crystal, case, theory, remark, result
a-SiO₂ slab with 4.1 surface OH per nm², "reaction [C6H5O]* + MoO2Cl2 → Cl* + [C6H5O]MoO2Cl at a full inhibitor layer of phenol (bound by phenol + OH* → C6H5O* + H2O; 4.1 per nm²), at a gas pressure of 10 Pa, in a 1.45 nm² simulation cell", transition-state theory on optB88-vdW//r2SCAN+rVV10, not checked against measurements; one patch of a glass that a learned potential made; the slab has a lower form; with estimated vibrations, "lg(r_net / s⁻¹) per site, competing pathways excluded, T = 250 °C -16.5; lg(r_net / s⁻¹) per site, competing pathways excluded, T = 400 °C -12.9; lg(r_net / s⁻¹) per site, competing pathways excluded, T = 550 °C -10.6"
amorphous HfO2 with 6.7 OH per nm², "reaction Hf(NMe2)4 → HfC8H24N4(H)* (in which the surface's O-H bond parts, with what it took from the surface in brackets; Hf(NMe2)4 = tetrakis(dimethylamido)hafnium) at a full inhibitor layer of 1-octanethiol (bound by OctSH + OH* → C8H17S* + H2O; 4.2 per nm²), less one molecule per cell,, 1.19 nm² cell, gas at 10 Pa", transition-state theory on optB88-vdW//r2SCAN+rVV10, "not checked against measurements; from a constrained structure, not a true saddle; one patch of a glass that a learned potential made; the product can fall back, so it assumes a further step that takes 1 s; the top may be a constrained point on the way into the layer; with estimated vibrations", "lg(r_net / s⁻¹) per site, competing pathways excluded, T = 150 °C -2.2; lg(r_net / s⁻¹) per site, competing pathways excluded, T = 250 °C -4.5; lg(r_net / s⁻¹) per site, competing pathways excluded, T = 350 °C -7.1"